Formula; Symmetry; System; Functional; Result; experiment
BiMoN3; Cmcm; -1% biaxial strain in the (001) plane; HSE06 hybrid DFT; "lattice parameter a 3.469 Å; unit cell dimension b 13.32 Å; lattice constant c 6.173 Å; ρ_calc 8.076 g/cm^3; average nearest-neighbor distance 1.913 Å; shortest bond length from Mo to its first coordination sphere 1.791 Å"; -
1T-HfSe2; P-3m1; +1% uniaxial strain along [0001]; r2SCAN+D3(BJ); "lattice parameter a 3.742 Å; lattice constant c 6.261 Å; ρ_calc 7.358 g/cm^3; average nearest-neighbor distance 2.663 Å; shortest bond length from Hf to its first coordination sphere 2.663 Å; distance from Hf to its farthest first-shell neighbor 2.663 Å"; "unstrained HfSe2 (CdI2 type, P-3m1): a = 3.748 Å; unstrained HfSe2 (P-3m1): density = 7.46 g/cm³"
In2SnS; I-42d; +1.5% biaxial strain in the (001) plane; r2SCAN meta-GGA; "lattice parameter a 6.328 Å; lattice constant c 12.57 Å; ρ_calc 5.021 g/cm^3; average nearest-neighbor distance 2.705 Å; shortest bond length from S to its first coordination sphere 2.676 Å; distance from S to its farthest first-shell neighbor 2.676 Å"; -
AlB2-type MnB2; -; -; r2SCAN meta-GGA; "lattice parameter a 3.005 Å; lattice constant c 3.020 Å; ρ_calc 5.381 g/cm^3; average nearest-neighbor distance 1.923 Å; shortest bond length from B to its first coordination sphere 1.735 Å; distance from B to its farthest first-shell neighbor 1.735 Å"; a = 3.009, c = 3.037 Å (hexagonal), density = 5.3 g/cm³ (hexagonal, 298 K)